Calculations on Fr$_2$HgCl$_2$F$_2$ (I4/mmm, no. 139) with r²SCAN+rVV10 yield a m$_h$* (ab plane) of 1.7 m₀.
Calculations on PdSiSe$_3$ (C2/m, no. 12) with r²SCAN+rVV10 yield a hole mass 9° off the ab-plane normal of 0.94 m₀, a m* of holes at 9° from the a-axis of 1.5 m₀ and a hole effective mass along b of 2.0 m₀.
With r²SCAN+U, we obtain for Ba$_2$MnNbO$_6$ (C2/c, no. 15) a m$_h$* at 4° from [101] of 0.95 m₀, a hole effective mass along b of 1.2 m₀ and a m$_h$* at 4° from [10$\bar{1}$] of 1.5 m₀.
With r²SCAN+rVV10, we obtain for Cs$_2$PoO$_3$ (P321, no. 150) a m$_h$* (ab plane) of 7.2 m₀ and a hole mass parallel to the c-axis of 2.3 m₀.
Calculations on CaHg2Cl6 (P-1) with r²SCAN+rVV10 yield a m$_h$* at 9° from [1$\bar{1}$0] of 0.77 m₀, a m$_h$* at 20° from [111] of 2.9 m₀ and a m$_h$* at 6° from [11$\bar{1}$] of 6.3 m₀.
Calculations on KAlH$_2$ (Cmcm, no. 63) with DFT-r2SCAN yield a hole mass parallel to the c-axis of 0.12 m₀.
Calculations on SrGaOsO$_5$ (C2/c, no. 15) with DFT-r2SCAN yield a hole eff. mass (3° from c) of 0.89 m₀, a hole effective mass at 3 degrees from the direction perpendicular to the bc plane of 9.5 m₀ and a hole effective mass along b of 39 m₀.
With r²SCAN+rVV10, we obtain for RbLaS2 (R-3m) a m$_h$* (ab plane) of 1.3 m₀ and a hole mass parallel to the c-axis of 4.3 m₀.
With DFT-r2SCAN, we obtain for TlPaWO$_6$ (Imma, no. 74) a hole effective mass along b of 1.3 m₀, an effective hole mass parallel to a of 2.2 m₀ and a hole mass parallel to the c-axis of 8.9 m₀.
Calculations on HgPu(PO4)2 (C2/m) with DFT-r2SCAN yield a hole effective mass along b of 0.94 m₀ and an effective hole mass parallel to a of 7.2 m₀.
With DFT-r2SCAN, we obtain for CaLaCuS3 (Pnma) a hole mass parallel to the c-axis of 0.54 m₀, an effective hole mass parallel to a of 1.3 m₀ and a hole effective mass along b of 1.4 m₀.
Calculations on ordered CaTe$_{0.8}$S$_{0.2}$ (Immm, no. 71) with r²SCAN+rVV10 yield an effective hole mass parallel to a of 0.23 m₀, a hole mass parallel to the c-axis of 0.83 m₀ and a hole effective mass along b of 0.87 m₀.
Calculations on Ca$_2$ZnSnO$_5$ (Cmc2$_1$, no. 36) with DFT-r2SCAN yield an effective hole mass parallel to a of 1.6 m₀, a hole mass parallel to the c-axis of 4.6 m₀ and a hole effective mass along b of 18 m₀.
Calculations on CaGa$_6$Te$_{10}$ (C2, no. 5) with r²SCAN+rVV10 yield a m$_h$* at 21° from [10$\bar{1}$] of 0.39 m₀, an effective hole mass m$_h$ parallel to [101] of 2.4 m₀ and a hole effective mass along b of 2.4 m₀.
Calculations on Rb$_3$Cu$_5$O$_4$ (P2$_1$/c, no. 14) with DFT-r2SCAN yield a hole effective mass along b of 5.0 m₀, a m* of holes at 3° from the a-axis of 6.1 m₀ and a hole mass 3° off the ab-plane normal of 19 m₀.
With DFT-r2SCAN, we obtain for CuCmO$_2$ (R$\bar{3}$m, no. 166) a m$_h$* (ab plane) of 6.8 m₀ and a hole mass parallel to the c-axis of 2.1 m₀.
Calculations on KNbO(SeO$_3$)$_2$ (Cmc2$_1$, no. 36) with r²SCAN+rVV10 yield a hole effective mass along b of 2.5 m₀, an effective hole mass parallel to a of 3.0 m₀ and a hole mass parallel to the c-axis of 4.6 m₀.
With r²SCAN+U, we obtain for ThU$_4$O$_{10}$ (C2, no. 5) a hole effective mass along b of 4.5 m₀ and a hole mass parallel to the c-axis of 4.6 m₀.
With DFT-r2SCAN, we obtain for LaSiP$_3$ (Pna2$_1$, no. 33) a hole mass parallel to the c-axis of 1.7 m₀, an effective hole mass parallel to a of 2.5 m₀ and a hole effective mass along b of 4.6 m₀.
With r²SCAN+rVV10, we obtain for Ba$_2$AlGeP (P2$_1$/m, no. 11) a hole effective mass along b of 0.11 m₀, a hole eff. mass (5° from c) of 0.73 m₀ and a hole effective mass at 5 degrees from the direction perpendicular to the bc plane of 7.5 m₀.
Calculations on SrPbGeO5 (C2/c) with DFT-r2SCAN yield a m$_h$* at 14° from [10$\bar{1}$] of 1.0 m₀, a m$_h$* at 11° from [101] of 2.8 m₀ and a hole effective mass along b of 23 m₀.
With DFT-r2SCAN, we obtain for silicon carbide (P6$_3$mc, no. 186) a m$_h$* (ab plane) of 1.2 m₀ and a hole mass parallel to the c-axis of 1.7 m₀. In the lab, SiC (6H, P63mc) shows a hole mass of 0.66 m_e (in the basal plane) and a hole mass of 1.85 m_e (along c, 298 K).
With DFT-r2SCAN, we obtain for Ba$_2$HfO$_4$ (I4/mmm, no. 139) a m$_h$* (ab plane) of 3.4 m₀ and a hole mass parallel to the c-axis of 0.94 m₀.
Calculations on Sr$_2$SnSe$_3$ (P$\bar{3}$m1, no. 164) with r²SCAN+rVV10 yield a m$_h$* (ab plane) of 1.2 m₀ and a hole mass parallel to the c-axis of 0.54 m₀.